Q: What does r2SCAN+rVV10 give for an unsupported 5-cation-layer Hf0.5Zr0.5O2 (111) slab cleaved from the monoclinic P21/c phase (Hf and Zr in alternate planes, with 1 × (O added as a peroxide) on each face per 49 Å² cell) (remark: not checked against measurements)?
A: The average cation Bader charge in cation layer 1 (counted from the surface with the higher vacuum level) is 2.63 e, the average cation Bader charge in cation layer 2 (counted from the surface with the higher vacuum level) is 2.66 e, the average cation Bader charge in cation layer 3 (counted from the surface with the higher vacuum level) is 2.66 e, the average cation Bader charge in cation layer 4 (counted from the surface with the higher vacuum level) is 2.67 e and the average cation Bader charge in cation layer 5 (counted from the surface with the higher vacuum level) is 2.64 e.

Task: estimate the r2SCAN+rVV10 result for a free-standing HfO2 slab (parent phase: polar orthorhombic Pca21, orientation: (111), cation layers: 5) (polar axis c, with 3 H2O taken up on each face per 45 Å² cell) (remark: not checked against measurements).
Answer: layer-averaged cation Bader charge (cation layer 1, numbered from the positive face of the polarisation) 2.66 e, layer-averaged cation Bader charge (cation layer 2, numbered from the positive face of the polarisation) 2.66 e, layer-averaged cation Bader charge (cation layer 3, numbered from the positive face of the polarisation) 2.66 e, layer-averaged cation Bader charge (cation layer 4, numbered from the positive face of the polarisation) 2.66 e and layer-averaged cation Bader charge (cation layer 5, numbered from the positive face of the polarisation) 2.67 e

Task: estimate the r2SCAN+rVV10 result for a free-standing ZrO2 slab (parent phase: polar orthorhombic Pca21, orientation: (111), cation layers: 10) (polar axis c, with 1 × (F⁻ added on the positive face and O replaced by F on the negative face) per 46 Å² cell) (remark: not checked against measurements).
Answer: layer-averaged cation Bader charge (cation layer 1, numbered from the positive face of the polarisation) 2.67 e, layer-averaged cation Bader charge (cation layer 2, numbered from the positive face of the polarisation) 2.68 e, layer-averaged cation Bader charge (cation layer 3, numbered from the positive face of the polarisation) 2.68 e, layer-averaged cation Bader charge (cation layer 4, numbered from the positive face of the polarisation) 2.68 e, layer-averaged cation Bader charge (cation layer 5, numbered from the positive face of the polarisation) 2.68 e and layer-averaged cation Bader charge (cation layer 6, numbered from the positive face of the polarisation) 2.68 e